| Crystal | System | Method | Remark | Result |
|---|---|---|---|---|
| α-cristobalite SiO2(101) with 4.9 single silanols per nm² | O atom (in C2H6GaO3; bonded to C and O) of the adsorbed product of the step O-GaMe2* + O3 → O-GaMe(OOOMe)* (earlier: GaMe3 binds at O-H and loses Me as CH4), coverage 0.61 per nm² | r2SCAN ΔSCF on r2SCAN+rVV10 geometries | its lab check passed, but had no case like this; the product may have lower forms | core-level O 1s binding energy (from the vacuum level of the adsorbate-free surface, calibrated to one measured line) 538.99 eV; core-level O 1s binding-energy shift (relative to the substrate's own line) 1.01 eV; initial-state part of the O 1s shift (relative to the substrate's own line) 1.30 eV; final-state (screening) part of the O 1s shift (relative to the substrate's own line) -0.29 eV |
| H-terminated Si(110) (one H per top-layer Si atom) | O atom (in CH3O2; bonded to C, and to Si of the surface) of reacted HCOOH (turned into CH3O2 (with H from the slab, on Si)), adsorption density 0.80 nm⁻² | r2SCAN ΔSCF on r2SCAN+rVV10 geometries | other products may be lower | core-level O 1s binding energy (from the vacuum level of the adsorbate-free surface, calibrated to one measured line) 536.42 eV |